First-principles data

Formula & System & Functional & Remark & Log10 of the net rate per site in s⁻¹, ignoring competing reactions (150 °C) & Log10 of the net rate per site in s⁻¹, ignoring competing reactions (250 °C) & Log10 of the net rate per site in s⁻¹, ignoring competing reactions (350 °C) & Log10 of the net rate per site in s⁻¹, ignoring competing reactions (450 °C) \\
\hline
methylated a-SiO2 representing SiOCH, with surface densities of 2.8 nm⁻² for Si-CH3 and 1.4 nm⁻² for OH & reaction OH* + toluidine → C7H8N* + H2O (toluidine = p-toluidine), 1.45 nm² supercell, gas pressure 10 Pa & transition-state theory on r2SCAN+rVV10 & this method missed its lab check on sticking probabilities; one patch of a glass that a learned potential made; the slab may have a lower form & -12.7 & -10.7 & -9.3 & -8.3 \\